CoPt3Ni2 (Cmmm) / r2SCAN / computed band gap E_g: 0.00 eV
MgHfPt2Sb2(110) surface (I-42d), 4.5 Å thick film / PBEsol / computed band gap E_g: 0.17 eV